Computed values

According to MACE-MPA-0 (machine-learned potential), SbSeO (space group No. 139) (remark: without LO-TO splitting) has a top optical phonon of 340 cm⁻¹.

At the MACE-MPA-0 (machine-learned potential) level, Ni₃Fe₂V (space group No. 123) (remark: without LO-TO splitting) shows a top optical phonon of 281 cm⁻¹.

At the DFT (PBEsol) level, SnTiBa₂O₆ (space group No. 225) (remark: without LO-TO splitting) shows a top optical phonon of 753 cm⁻¹.

According to PET-MAD-S 1.6 (machine-learned potential), GaV₂C (space group No. 166) (remark: without LO-TO splitting) has a top optical phonon of 699 cm⁻¹.

According to DFT (PBEsol), ordered LiGa₁.₅Al₀.₅In (space group No. 71) (remark: without LO-TO splitting) has a top optical phonon of 329 cm⁻¹.

At the DFT (PBEsol) level, Co₂USi₂ (space group No. 129) (remark: without LO-TO splitting) shows a top optical phonon of 430 cm⁻¹.

At the PET-OMat-S+D3(BJ) (machine-learned potential) level, C₁₄H₂₂Cl₂Cu₂N₄O₂ (space group No. 2) (at 2 GPa) (remark: without LO-TO splitting) shows a top optical phonon of 3234 cm⁻¹.

At the PET-MAD-S 1.6 (machine-learned potential) level, Nb₃HfN₄ (space group No. 12) (remark: without LO-TO splitting) shows a top optical phonon of 531 cm⁻¹.